Ni3AuIn2 (P-6m2), neutral Au-on-In antisite (9-fold site), 36-atom cell by DFT (r2SCAN) → mean outward shift of the defect site's first shell of neighbours -0.011 Å, largest shift of a host atom 0.033 Å
tetragonal Si₆Ge₅Sn (P4̄m2, no. 115), neutral Sn-on-Ge antisite (Sn_{Ge}) (site 1 of 3), 24-atom cell by DFT (r2SCAN) → mean outward shift of the defect site's first shell of neighbours 0.124 Å, largest shift of a host atom 0.125 Å
TaV5Rh2 (P-4m2), neutral Rh-on-V antisite (site 1 of 2), 32-atom cell by DFT (r2SCAN) → mean outward shift of the defect site's first shell of neighbours 0.012 Å, largest shift of a host atom 0.053 Å
monoclinic Mg₅Rh₆Bi (C2/m, no. 12), neutral Mg-on-Rh antisite (Mg_{Rh}) (8-fold site), 36-atom cell by DFT (r2SCAN) → mean outward shift of the defect site's first shell of neighbours 0.130 Å, largest shift of a host atom 0.167 Å
O3-LiMoO₂, neutral Li vacancy (V_{Li}), 28-atom cell by DFT (r2SCAN) → mean outward shift of the defect site's first shell of neighbours 0.098 Å, largest shift of a host atom 0.285 Å
trigonal ordered Rb₀.₅K₁.₅NaAs (P3m1, no. 156), neutral Na-on-K antisite (Na_{K}) (next to 4 As, 3 K, 3 Na and 1 Rb), 32-atom cell by DFT (r2SCAN) → mean outward shift of the defect site's first shell of neighbours -0.059 Å, largest shift of a host atom 0.103 Å
tetragonal MoSn₂ (I4/mcm, no. 140), neutral Mo-on-Sn antisite (Mo_{Sn}), 24-atom cell by DFT (r2SCAN) → mean outward shift of the defect site's first shell of neighbours -0.048 Å, largest shift of a host atom 0.124 Å
tetragonal Ca₂AgGa₃Al₄ (P4̄m2, no. 115), neutral Ag-on-Ca antisite (Ag_{Ca}), 30-atom cell by DFT (r2SCAN) → mean outward shift of the defect site's first shell of neighbours 0.006 Å, largest shift of a host atom 0.139 Å